Crystal, Symmetry, Method, Magnitude of e²qQ/h at the Mn site [MHz], Highest ν_NQR(Mn) [MHz]
MnScB4, No. 55, r²SCAN, 42.1, 12.0